## CaIrPtGa2 (P4/nmm)
r2SCAN meta-GGA results
shear modulus: 34.6 GPa
modulus of elasticity in tension: 95.1 GPa
Poisson's ratio (μ): 0.38
ρ: 10.3 g/cm^3
hydrostatic bulk modulus: 125 GPa
A^U: 0.26

## Li₂AgBiF₆ (#146)
r2SCAN meta-GGA results
valence-band hole effective mass within the ab plane: 9.8 m_e
hole effective mass along the c axis: 43 m_e

## fluorite-type lanthanum dihydride (#225)
r2SCAN meta-GGA results
spectral reflectance R(λ) at 450 nm: 9 %
spectral reflectance R(λ) at 550 nm: 42 %
spectral reflectance R(λ) at 633 nm: 38 %
spectral reflectance R(λ) at 650 nm: 35 %

## NaCu(IO₃)₃ (#2)
HSE06 hybrid DFT results
computed E_gap: 3.66 eV

## K3LiZr2Te6 (C2/m)
r2SCAN+rVV10 results
zz component of the Li electric-field-gradient tensor in its principal axis system: -0.012 ×10²¹ V/m²
(V_xx − V_yy)/V_zz at the Li site: 0.40
Li quadrupolar coupling constant C_Q (absolute value): 0.011 MHz
Li NQR frequency ν_NQR (highest line): 0.006 MHz
zz component of the Zr electric-field-gradient tensor in its principal axis system: -0.76 ×10²¹ V/m²
(V_xx − V_yy)/V_zz at the Zr site: 0.13

## UHICl (#160)
r2SCAN+rVV10 results
computed E_gap: 1.07 eV

## Mn₂OF₃ (#74)
r2SCAN+U results
electron density-of-states effective mass: 0.98 m_e
CB effective density of states at 300 K: 2.4e+19 cm^-3
separation between the lowest conduction band and the next one of the same spin: 0.62 eV
spin splitting between the conduction band edges: 2.59 eV
valence-band hole effective mass: 2.2 m_e
density-of-states mass m_d* for holes: 4.0 m_e

## PdSeF₆ (#148)
r2SCAN meta-GGA results
mean atoms-in-molecules (AIM) basin volume for Pd: 15.0 Å^3
mean atoms-in-molecules (AIM) basin volume for Se: 9.4 Å^3
mean atoms-in-molecules (AIM) basin volume for F: 14.5 Å^3

## BaYAuTe2S (Cmcm)
r2SCAN+rVV10 results
centre of gravity of the occupied Te 5s states with respect to the top of the valence band: -10.96 eV
tellurium 5p occupation number per atom: 4.9
centre of gravity of the occupied Te 5p states with respect to the top of the valence band: -2.42 eV
sulfur 3p occupation number per atom: 4.9
centre of gravity of the occupied S 3p states with respect to the top of the valence band: -3.53 eV

## Y₄MnOS₆ (#186)
r2SCAN meta-GGA results
valence-band hole effective mass within the ab plane: 2.7 m_e
hole effective mass along the c axis: 1.8 m_e

## NaAc2WO6 (R-3)
r2SCAN+U results
valence-band hole effective mass within the ab plane: 22 m_e
hole effective mass along the c axis: 6.5 m_e

## ordered Sr₃.₅Ca₀.₅PtO₆ (#155)
r2SCAN meta-GGA results
Pugh's ratio B/G: 1.85
v_l: 5.41 km s⁻¹
transverse sound velocity: 3.03 km s⁻¹
Debye sound velocity v_D: 3.38 km s⁻¹
T_Debye: 412 K
minimum lattice contribution to the thermal conductivity: 1.1 W m⁻¹ K⁻¹

## C₁₇H₁₉ClN₂S (#7)
r2SCAN+rVV10 results
mean Bader charge on carbon atoms: 0.05 e
mean Bader charge on hydrogen atoms: 0.12 e
mean Bader charge on nitrogen atoms: -1.31 e
mean Bader charge on sulfur atoms: 0.18 e
mean Bader charge on chlorine atoms: -0.77 e

## MgCo₂IrC (#123)
r2SCAN meta-GGA results
remark: metallic, and in good metals electrons carry most of the heat
Pugh's ratio B/G: 1.86
v_l: 5.78 km s⁻¹
transverse sound velocity: 3.24 km s⁻¹
Debye sound velocity v_D: 3.60 km s⁻¹
T_Debye: 470 K
minimum lattice contribution to the thermal conductivity: 1.3 W m⁻¹ K⁻¹

## BaPt₃Al₂ (#191)
r2SCAN meta-GGA results
computed E_gap: 0.00 eV

## Sc₄CSb₂ (#139)
r2SCAN meta-GGA results
formation energy per atom: -0.99 eV/atom

## titanium diphosphate (#15)
r2SCAN meta-GGA results
titanium 3d occupation number per atom: 1.9
centre of gravity of the occupied Ti 3d states with respect to the top of the valence band: -3.76 eV
phosphorus 3p occupation number per atom: 1.1
centre of gravity of the occupied P 3p states with respect to the top of the valence band: -5.30 eV
oxygen 2p occupation number per atom: 5.0
centre of gravity of the occupied O 2p states with respect to the top of the valence band: -2.84 eV

## CsRbSiTe₂S (#12)
r2SCAN+rVV10 results
VB1–VB2 splitting: 0.05 eV

## K₃Ho₂YO₆ (#12)
r2SCAN meta-GGA results
mean Bader charge on potassium atoms: 0.81 e
mean Bader charge on holmium atoms: 2.12 e
mean Bader charge on yttrium atoms: 2.16 e
mean Bader charge on oxygen atoms: -1.47 e

## Tl2CoMnCl6 (P-1)
r2SCAN+U results
absolute difference between majority- and minority-spin VBM energies: 0.20 eV
opposite-spin conduction band edge above the CBM: 1.38 eV

## Pb₂HgNpO₈ (#65), Mössbauer hyperfine parameters of 237Np
r2SCAN meta-GGA results
Np isomer shift δ (vs. NpAl₂): -59 mm/s

## Ag₃Zn₂F₈ (#12)
r2SCAN meta-GGA results
mean atoms-in-molecules (AIM) basin volume for Ag: 17.1 Å^3
mean atoms-in-molecules (AIM) basin volume for Zn: 9.1 Å^3
mean atoms-in-molecules (AIM) basin volume for F: 14.3 Å^3

## Pd₄CuInP (#123)
r2SCAN meta-GGA results
unscreened free-electron (Drude) plasma energy: 5.26 eV
minimum Drude plasma frequency over polarization directions: 5.06 eV
LSPR quality factor −ε′/ε″ (λ = 633 nm): 0.10
solar absorptance α_s (opaque): 39 %
daylight transmittance of a 10 nm film: 22 %
energy width ΔE of the hyperbolic window: 0.00 eV

## Tm₂Te₅ (#63)
r2SCAN+rVV10 results
bare plasma frequency ω_pl: 5.71 eV
root-mean-square Fermi velocity: 15.1 ×10⁵ m/s
ρ_0λ product: 23.0 ×10⁻¹⁶ Ω m²
minimum plasma energy ħω_p: 0.16 eV
highest plasma frequency ω_p in any direction: 7.03 eV
ρ × λ (best axis): 15.2 ×10⁻¹⁶ Ω m²

## manganese monoselenide (#129)
r2SCAN+rVV10 shifted to the HSE06 gap results
direct absorption onset at α = 1 μm⁻¹: 3.05 eV
computed E_onset − E_g: 0.48 eV
direct absorption onset at α = 10 μm⁻¹: 3.24 eV
coefficient of direct absorption for 589 nm light: 0.00 per μm
theoretical maximum power conversion efficiency of a 0.5 μm thick solar cell from direct absorption: 3.3 %

## GdPd2Si2 (I4/mmm)
r2SCAN meta-GGA results
nearest-neighbour spacing d(Si–Si): 2.34 angstrom
Pd–Si nearest-neighbor distance: 2.46 angstrom
Gd–Si nearest-neighbor distance: 3.17 angstrom

## C₁₃H₁₈N₄O₂S (#2)
r2SCAN+rVV10 results
C–S nearest-neighbor distance: 1.70 angstrom

## BaAu₃Bi (#12)
r2SCAN+rVV10 results
nearest-neighbour spacing d(Au–Au): 2.66 angstrom
Au–Bi nearest-neighbor distance: 2.93 angstrom
Ba–Au nearest-neighbor distance: 3.33 angstrom

## LiMgVO₄ (#63)
r2SCAN meta-GGA results
effective mass of electrons along the crystallographic a axis: 3.1 m_e
electron m* (∥ b): 6.8 m_e
effective electron mass in the c direction: 8.3 m_e

## Ba₃MgGa (#63)
r2SCAN+rVV10 results
interband contribution to ε_2 at 0.5 eV: 48
interband contribution to ε_2 at 0.75 eV: 39
interband contribution to ε_2 at 1 eV: 33
interband contribution to ε_2 at 1.25 eV: 21
interband contribution to ε_2 at 1.5 eV: 17
interband contribution to ε_2 at 2 eV: 12

## NaTi2O2(AsO4) (C2/c)
r2SCAN shifted to the HSE06 gap results
static refractive index n(0): 1.96
high-frequency relative permittivity: 3.86
n(589 nm): 2.02
birefringence in the long-wavelength limit: 0.175
refractive-index anisotropy at 589 nm: 0.198
Abbe number: 25

## GdOs₂B₂ (#70)
r2SCAN meta-GGA results
density of states at the Fermi level with spin-orbit coupling: 0.30 per eV per atom